amorphous SiO2 with a surface F density of 4.1 nm⁻², reaction HfCl4 → HfCl3* + Cl* (opening one of the surface's Si-O bonds), A = 1.45 nm², P = 10 Pa by transition-state theory on optB88-vdW//r²SCAN+rVV10 (remark: r2SCAN+rVV10 missed its lab check on sticking probabilities; one patch of a glass that a learned potential made; the product can fall back, so it assumes a further step that takes 1 s; the slab has a lower form; with estimated vibrations) => common logarithm of the net per-site reaction rate in s⁻¹ at 150 °C, competition from other reactions ignored -7.5, common logarithm of the net per-site reaction rate in s⁻¹ at 250 °C, competition from other reactions ignored -7.3, common logarithm of the net per-site reaction rate in s⁻¹ at 350 °C, competition from other reactions ignored -8.2, common logarithm of the net per-site reaction rate in s⁻¹ at 450 °C, competition from other reactions ignored -8.9